{"formula": "Ba2Pt", "sg": "R-3m", "xc": "r²SCAN+rVV10", "net spin moment [Bohr magnetons per atom]": 0.00}
{"formula": "CuGePSe", "sg": "R3m", "xc": "phonons alone in r²SCAN, at 300 K", "electron λ_mfp (300 K, r2SCAN) [nm]": 14.1}
{"formula": "CuAlGe2As4", "sg": "I-4", "xc": "HSE", "calculated minimum vertical gap between the valence and conduction bands [eV]": 0.95, "density ρ [g/cm^3]": 5.00, "formation energy ΔEcp relative to the most competing phases [meV atom⁻¹]": -1}
{"formula": "spinel CuRh2S4", "sg": "Fd-3m", "xc": "r²SCAN", "net spin moment [Bohr magnetons per atom]": 0.00}
{"formula": "cubic Laves phase NbBe2", "observed": "formation enthalpy -0.2111 eV/atom (298.15 K)", "xc": "r²SCAN", "formation energy [eV/atom]": -0.21}
{"formula": "Li2RuIn", "sg": "F-43m", "xc": "r²SCAN", "formation energy [eV/atom]": -0.03}
{"formula": "SrGe3", "sg": "Pm-3m", "xc": "r²SCAN", "density ρ [g/cm^3]": 5.71, "formation energy ΔEcp relative to the most competing phases [meV atom⁻¹]": 348, "cohesion energy [eV/atom]": 3.44, "electronic DOS g(EF) [per eV per atom]": 0.17}
{"formula": "ThAsPo2", "sg": "Cmcm", "xc": "r²SCAN+rVV10", "mean atomic volume [Å³ per atom]": 31.0}